Task: estimate the r2SCAN result for ZnCd2Hg3S3Te3 (Cm).
Answer: highest zone-centre vibration of the computed cell 283.8 cm⁻¹ and energy of mixing from CdHgSTe and ZnHgSTe in the R3m structure 0.049 meV/atom

Task: estimate the PBEsol result for a neutral missing Sn atom (VSn) in ordered Sn0.5Si0.5O2 (Cmmm) (relative to the pure elements, supercell of 24 atoms) (remark: doubtful).
Answer: defect formation energy 9.42 eV